- Si(110) (rest of the surface covered with H), reaction Si2H5* + H* → SiH2* + SiH4(g) (elimination from an adsorbed fragment; the group's SiH3 leaves with the other site's H, and its Si atom bonds to that site) at two bonded surface atoms (Si-Si2H5 and Si-H), simulation cell of area 1.25 nm²: transition-state theory on rev-vdW-DF2//r2SCAN+rVV10 (remark: not checked against measurements; a lower path may exist) barrier-crossing rate constant at 400 °C expressed as log10(k/s⁻¹) -6.9, barrier-crossing rate constant at 600 °C expressed as log10(k/s⁻¹) -2.3, barrier-crossing rate constant at 800 °C expressed as log10(k/s⁻¹) 0.6, barrier-crossing rate constant at 1000 °C expressed as log10(k/s⁻¹) 2.6